First-principles data

We ran rVV10 on Sn$_{6}$SiS$_{6}$O$_{2}$ [Imm2, orthorhombic] (remark: doubtful: the cell and its end members may not have kept one structure) and found that its mixing energy relative to Sn$_{6}$SiO$_{8}$ and Sn$_{6}$SiS$_{8}$ in the F$\bar{4}$3m structure is -21.60 meV atom⁻¹.